First-principles data

## YRh3Si2 (P6/mmm)
RPA@r2SCAN results
formation energy: -1.0 eV/atom

## HfZr2S4Se2 (P-3m1)
r2SCAN results
remark: doubtful: it includes the strain energy of another functional's geometry
formation energy: -1.7 eV/atom

## Nb3Co3Cu4 (P3m1)
PET-OMat-S (machine-learned potential) results
formation energy: 0.3 eV/atom

## In5GaAl2N4Sb4 (Pm)
LDA results
remark: doubtful: it includes the strain energy of another functional's geometry
formation energy: -0.1 eV/atom

## HfNbMoS6 (R3)
LDA results
remark: not the ground state; doubtful
formation energy: -1.2 eV/atom

## NiCu6 (Fmmm)
LDA results
remark: doubtful: it includes the strain energy of another functional's geometry
formation energy: 0.0 eV/atom

## AgNCO (Cm)
rVV10 results
formation energy: -0.3 eV/atom

## Mg3Hg3S4Se2 (P3m1)
PBEsol results
formation energy: -0.7 eV/atom

## AlIn3Ga4As6Sb2 (Pm)
r2SCAN results
formation energy: -0.4 eV/atom

## CrMn3S6 (R-3)
MACE-MPA-0 (machine-learned potential) results
formation energy: -0.6 eV/atom

## Ca2FeBiO6 (C2/m)
MS-B86bl results
remark: not the ground state; doubtful: it includes the strain energy of another functional's geometry
formation energy: -1.7 eV/atom

## cubic perovskite CsMgF3, started as Pm-3m
HSE06 results
formation energy: -3.3 eV/atom

## GeC (P-4m2)
PET-OMat-S (machine-learned potential) results
remark: doubtful: it relaxed to a cell whose proportions differ from the given one's by over 8%
formation energy: 1.0 eV/atom

## Ga2Al5Bi7 (R3m)
revTPSS results
remark: doubtful: it includes the strain energy of another functional's geometry
formation energy: 0.1 eV/atom

## PdHCl6 (C2/m)
vdW-DF results
formation energy: -0.5 eV/atom

## Ni3Au2AgBi2 (Amm2)
PBEsol results
formation energy: 0.2 eV/atom

## HfNbLiCuSn4 (Pmm2)
rSCAN results
remark: doubtful: it includes the strain energy of another functional's geometry
formation energy: -0.2 eV/atom

## Cu2C2N2TeSe (P3m1)
PBEsol results
formation energy: 0.3 eV/atom

## NiGe2P3 (Cm)
PET-OMat-S (machine-learned potential) results
formation energy: -0.1 eV/atom

## CsSb (P21/c)
PET-OMAD-S (machine-learned potential) results
formation energy: -0.5 eV/atom

## Pt5Ag4 (I4/mmm)
r2SCAN results
formation energy: 0.0 eV/atom

## SrLiTeF (P4/nmm)
HSE06 results
formation energy: -2.5 eV/atom

## Mo2Cu3 (P4/nmm)
PET-OMat-S (machine-learned potential) results
formation energy: 0.2 eV/atom

## Cu2SnO2Te (Imm2)
HSE06 results
remark: doubtful: it includes the strain energy of another functional's geometry
formation energy: -0.4 eV/atom